Calculated properties

| Formula | System | Method | Remark | E$_{B}$(Hf 4f7/2) (adsorbate-free surface E$_{vac}$ = 0, calibrated to one experimental line) [eV] |
|---|---|---|---|---|
| hydroxylated monoclinic HfO2(001), with 7.6 bridging OH per nm² | surface Hf atom (bonded to 6 O; 1.5 Å below the adsorbate-free surface's top heavy atom) beside the adsorbed product of the step O-H* + (O)2Hf(NEtMe)2* → (O)3Hf(NEtMe)* + HNEtMe (earlier: Hf(NEtMe)4 binds at O-H and loses NEtMe as HNEtMe, then the grafted group loses NEtMe as HNEtMe to another O-H), coverage 0.95 per nm² | HSE06 ΔSCF on r²SCAN+rVV10 geometries | its lab check passed, but had no case like this; its calibration, in a metal, may not carry over; the product may have lower forms; less sure for a transition metal in a compound | 20.92 |